D019 Ir3W(10-10) surface (P63/mmc), film 14.3 angstroms in thickness by r2SCAN => surface energy 3.21 J/m2
zirconium oxide (Zr2O) (P312), neutral O vacancy (V_O) (site 3 of 5), 36-atom host supercell, Zr-rich regime by r2SCAN+D3(BJ) => formation energy -0.71 eV
intermetallic RuAg2Zn5 (Fmmm) by r2SCAN+SOC (remark: doubtful) => density of states within about 0.4 eV of the Fermi level 0.346 states/eV per atom
intermetallic Nb6Mo (C2/m) by PET-OMAD-S (machine-learned potential) => bulk modulus 161 GPa
zirconia (ZrO2), film, in (001) orientation,, ~8 Å thick by WC => electron affinity 3.21 eV
dicobalt nitride (Co2N) (Pnnm) by HISS => density of states within about 0.2 eV of the Fermi level 0.427 states/eV per atom
AlInGa4Te3S3 (Cm) by r2SCAN+D3(BJ) => energy of mixing from In2Ga4Te3S3 and Al2Ga4Te3S3 in the Cm structure -14.58 meV/atom
molybdenum dichloride dioxide (MoO2Cl2), N atom occupying an O lattice site (N_O) (site 2 of 2) in a sheet, 1/8 substitution by PBEsol => net spin moment of the cell 1 μB, largest spin moment on one atom 0.321 μB
strontium bismuth oxide (SrBi2O4) (C2/m), Ca atom occupying a Sr lattice site (Ca_Sr), 1/4 substitution by PET-OMat-S+D3(BJ) (machine-learned potential) => substitution energy 0.06 eV
copper cadmium indium selenide (Cu2CdIn2Se5) (P1) by LC-ωPBE => theoretical widest gap near the Fermi level 5.223 eV, theoretical gap between filled and empty levels 5.223 eV
Np2Ni2In (P4/mbm), (100) surface, 10.5 Å film by PBEsol (remark: not the ground state) => surface energy 1.61 J/m2
MgNb2Rh3 (P4/mmm), (110) surface, 8.3 Å film by HISS => work function 4.46 eV
manganese cobalt copper nitride (MnCo2CuN) (P2/m), Cd atom occupying a Cu lattice site (Cd_Cu), 1/6 substitution by r2SCAN => density of states within about 0.4 eV of the Fermi level 0.542 states/eV per atom, spin polarisation near the Fermi level -52.62 %, net spin moment of the cell 38.99 μB, largest spin moment on one atom 3.255 μB
MgZn2-type Cd2Yb(10-10) surface, film 10.2 angstroms in thickness by PBEsol (remark: doubtful) => density of states within about 0.2 eV of the Fermi level 1.860 states/eV per atom
sodium actinium iron hydride (NaAcFeH6) (P3m1), neutral Ac vacancy (V_Ac), supercell of 54 atoms by r2SCAN => mean outward shift of the defect site's first shell of neighbours 0.085 Å, largest shift of a host atom 0.263 Å
vanadium silver telluride (V4AgTe8) (F-43m), (0 0 1) surface plane, film 5.4 angstroms in thickness by r2SCAN => net magnetic moment 0.46 μB/atom
cobalt tin fluoride (CoSnF6) (R-3), Mn atom occupying a Co lattice site (Mn_Co), 1/4 substitution by PBEsol => substitution energy -2.04 eV
Co2Pd2Ni (R3m), (11-20) surface, 3.9 Å film by HSE06 (remark: doubtful: the run may have ended in a false, metastable or unconverged electronic or spin state) => net magnetic moment 1.13 μB/atom
potassium rubidium silver oxide (KRbAg2O4) (Amm2) by SCAN (remark: doubtful) => hole mass (harmonic mean over directions) 4.383 m_e
intermetallic V4Pd5(0 0 1) surface (I4/mmm), film 5.5 angstroms in thickness by HISS => density of states within about 0.2 eV of the Fermi level 0.481 states/eV per atom
WMo8 (I4/mmm), neutral Mo vacancy (next to 6 Mo and 2 W), 27-atom cell by r2SCAN => mean outward shift of the defect site's first shell of neighbours -0.003 Å, largest shift of a host atom 0.019 Å
InAgAu2Y3Mg2(1 1 0) surface (Amm2), film 5.8 angstroms in thickness by PET-OMat-S (machine-learned potential) => surface energy 1.04 J/m2
intermetallic Y2IrNiAl (Imm2) by vdW-DF2 (remark: doubtful: it includes the strain energy of another functional's geometry) => formation energy -0.82 eV/atom
InGa5Al2Sb8 (P1), neutral Al vacancy (site 1 of 2), 32-atom cell by vdW-DF3-opt2 => theoretical gap between filled and empty levels 0.000 eV
intermetallic Co2AgCu4 (R3m) by PBEsol => formation energy 0.18 eV/atom
titanium cobalt nickel silicide (TiCo2NiSi2) (Pmn21), (1 0 0) surface plane, film 5.4 angstroms in thickness by HSE06 => work function 4.59 eV
strontium silver germanide (Sr2Ag2Ge) (C2/c), (0 1 0) surface plane, film 6.0 angstroms in thickness by HSE06 (remark: doubtful: it includes the strain energy of another functional's geometry) => surface energy 0.68 J/m2
vanadium boride (VB3) (C2/m) by r2SCAN => formation energy -0.55 eV/atom
intermetallic TaW5(1 0 0) surface (C2/m), film 4.8 angstroms in thickness by r2SCAN => theoretical band gap 0.00 eV
Pd9In2Sb (P4/mmm) by LDA => density of states within about 0.4 eV of the Fermi level 0.621 states/eV per atom
Ba2Mg6Si3 (P-62m) by LDA => density of states within about 0.4 eV of the Fermi level 0.397 states/eV per atom
Ba3P2O8 (R-3m) by PBE0-1/3 => theoretical widest gap near the Fermi level 8.581 eV, theoretical gap between filled and empty levels 8.581 eV